Formula, Space group, Theory, Bulk modulus [GPa]
AlSiTa4, "I422, tetragonal", MACE-MPA-0 (machine-learned potential), 223
Ca12SnSi3O4, Im-3m, MACE-MPA-0 (machine-learned potential), 55